Simulation summary

indium zinc oxide (amorphous, 1 In per 5 Zn), In atom (bonded to 5 O and 1 H; to 6 O without the defect; 2.27 Å from the defect) at an O vacancy holding one H (charge -1; as H on metal; the missing O was bonded to 1 In and 3 Zn; nearest metals Zn at 1.9 Å, Zn at 2.0 Å, Zn at 2.1 Å, In at 2.6 Å and Zn at 3.1 Å) by r2SCAN (remark: such values missed their lab check, which had only other elements; a learned potential made the glass; metals trap two of the electrons, and in HSE06 such forms are almost never as stable as charge +1) → ¹¹⁵In NQCC (C_Q) 219 MHz, asymmetry parameter η of the electric field gradient tensor 0.62